Calculated properties

| Compound | Method | Nearest surface Rh distance from adsorbate O [angstrom] | Nearest surface Rh distance from adsorbate C [angstrom] | Adsorbate O–C bond length [angstrom] | Maximum C–C bond distance in the adsorbate [angstrom] | Adsorbate C–F bond length [angstrom] |
|---|---|---|---|---|---|---|
| CF3C(O)CCOH adsorbed on the Rh(100) surface | rev-vdW-DF2 | 2.14 | 1.99 | 1.36 | 1.53 | 1.35 |